DFT results

According to r2SCAN+rVV10, (dimethylamino)trimethylsilane adsorbed on H-terminated Co(0001) with one H atom in every fcc hollow (slab cell with a surface area of 0.84 nm²) has a shortest distance from the molecule's H to the surface's Co of 2.96 Å and a net Bader charge of the adsorbed molecule of 0.02 e.

At the r2SCAN+rVV10 level, tricarbonyl(trimethylenemethane)ruthenium adsorbed on wurtzite CoO(0001) with 5.7 bridging OH per nm² (a model of native cobalt oxide) (slab cell with a surface area of 1.40 nm²) shows a shortest distance from the molecule's H to the surface's Co of 2.53 Å and a net Bader charge of the adsorbed molecule of -0.04 e.